[DFT (PBEsol)] ZrNi5 (space group F-43m): atomic volume = 12.0 A^3/atom
[HSE06@PBE] Sr5SnO6, sheet: calculated VBM–CBM gap = 1.46 eV